Simulation summary

Hf2GaC (space group P63/mmc), (11-20) face, 4.9 Å thick film by r²SCAN -> workfunction 3.5 eV